DFT results

Crystal	Space group	Method	Result
Cu₃Au₃Nb₂Se₈	P4̄3m, #215	r²SCAN	density 6.61 g/cm³; energy above competing phases 20 meV/atom; cohesive energy 3.95 eV/atom
Hf₃Ta₇C₆	Pm, #6	r²SCAN	density 14.22 g/cm³; energy above competing phases 23 meV/atom; cohesive energy 8.32 eV/atom; states at Fermi level 0.16 per eV per atom
Ca₂InTeO₆	P2₁/c, #14	r2SCAN, from the optical spectrum	plasma energy of the free electrons 2.31 eV
Re2B	P63/mmc	r2SCAN+rVV10	net moment 0.00 μB per atom